GGA-PBE gives the (100) surface of SnSi3 in Pmma (6.0 Å film, hydrogen-capped) a surface energy γ relative to the bulk crystal and gas-phase H2 of 0.129 J m-2.
LDA gives ordered Si0.5Ge0.5 (11-20) in R-3m (3.9 Å thick hydrogen-passivated film) (remark: doubtful: it includes the strain energy of another functional's geometry) a surface energy γ relative to the bulk crystal and gas-phase H2 of 0.181 J m-2.
PET-OMAD-S (machine-learned potential) predicts that diamond-cubic germanium (111) (16.6 Å thick hydrogen-passivated film) has a surface energy γ relative to the bulk crystal and gas-phase H2 of 0.280 J m-2.
PBE+D3(BJ) predicts that the (110) surface of 3C-SiC in F-43m (7.7 Å film, hydrogen-capped) (remark: doubtful: it includes the strain energy of another functional's geometry) has a surface energy γ relative to the bulk crystal and gas-phase H2 of 0.189 J m-2.
PET-MAD-S 1.6 (machine-learned potential) predicts that the (11-20) surface of SnSiGe2 in R3m (6.2 Å film, hydrogen-capped) has a surface energy γ relative to the bulk crystal and gas-phase H2 of 0.344 J m-2.
PET-OMat-S (machine-learned potential) gives ordered Sn0.25Ge0.75 (10-10) in P-3m1 (14.4 Å thick hydrogen-passivated film) a surface energy γ relative to the bulk crystal and gas-phase H2 of 0.225 J m-2.
GGA-PBEsol predicts that ordered Sn0.5Ge0.5 (10-10) in P-3m1 (3.7 Å thick hydrogen-passivated film) has a surface energy γ relative to the bulk crystal and gas-phase H2 of 0.283 J m-2.
SevenNet-0 (machine-learned potential) gives the (311) surface of alpha-Sn in Fd-3m (11.8 Å film, hydrogen-capped) a surface energy γ relative to the bulk crystal and gas-phase H2 of 0.551 J m-2.
r²SCAN gives Ge2Si (001) in C2/c (6.5 Å thick hydrogen-passivated film) a surface energy γ relative to the bulk crystal and gas-phase H2 of 0.220 J m-2.
RPBE predicts that diamond cubic silicon (111) in Fd-3m (9.5 Å thick hydrogen-passivated film) has a surface energy γ relative to the bulk crystal and gas-phase H2 of 0.024 J m-2.
PET-OMat-S (machine-learned potential) gives SnSi2 (11-20) in P3m1 (8.2 Å thick hydrogen-passivated film) a surface energy γ relative to the bulk crystal and gas-phase H2 of 0.071 J m-2.
r²SCAN gives the (111) surface of C in Fd-3m (8.2 Å film, hydrogen-capped) a surface energy γ relative to the bulk crystal and gas-phase H2 of -0.948 J m-2.
MS2 predicts that ordered Si0.5Sn0.5 (11-20) in P6_3mc (4.2 Å thick hydrogen-passivated film) (remark: doubtful: it includes the strain energy of another functional's geometry) has a surface energy γ relative to the bulk crystal and gas-phase H2 of 0.195 J m-2.
PET-MAD-S 1.6 (machine-learned potential) predicts that GeSi5 (100) in Imm2 (7.8 Å thick hydrogen-passivated film) has a surface energy γ relative to the bulk crystal and gas-phase H2 of 0.268 J m-2.
PET-OMat-S (machine-learned potential) predicts that SnGe2 (11-20) in P3m1 (6.3 Å thick hydrogen-passivated film) has a surface energy γ relative to the bulk crystal and gas-phase H2 of 0.278 J m-2.
PET-OMat-S (machine-learned potential) predicts that SnGeSi (001) in C2/m (16.0 Å thick hydrogen-passivated film) has a surface energy γ relative to the bulk crystal and gas-phase H2 of 0.483 J m-2.
LDA gives ordered Ge0.75Si0.25 (10-10) in P6_3mc (6.9 Å thick hydrogen-passivated film) (remark: doubtful: it includes the strain energy of another functional's geometry) a surface energy γ relative to the bulk crystal and gas-phase H2 of 0.150 J m-2.
PBE+D3(BJ) predicts that Sn2SiGe3 (010) in Cm (8.4 Å thick hydrogen-passivated film) (remark: doubtful: it includes the strain energy of another functional's geometry) has a surface energy γ relative to the bulk crystal and gas-phase H2 of 0.506 J m-2.
AM05 gives ordered Sn0.5Ge0.25Si0.25 (11-20) in R3m (6.4 Å thick hydrogen-passivated film) (remark: doubtful: it includes the strain energy of another functional's geometry) a surface energy γ relative to the bulk crystal and gas-phase H2 of 0.083 J m-2.
GGA-PBEsol gives the (010) surface of SnGe4Si in Imm2 (8.2 Å film, hydrogen-capped) a surface energy γ relative to the bulk crystal and gas-phase H2 of 0.345 J m-2.
vdW-DF-cx gives ordered Ge0.25Si0.75 (001) in C2/m (6.7 Å thick hydrogen-passivated film) (remark: doubtful: it includes the strain energy of another functional's geometry) a surface energy γ relative to the bulk crystal and gas-phase H2 of 0.707 J m-2.
PET-MAD-S 1.6 (machine-learned potential) predicts that the (010) surface of SnSi7 in Cmm2 (4.8 Å film, hydrogen-capped) has a surface energy γ relative to the bulk crystal and gas-phase H2 of 0.450 J m-2.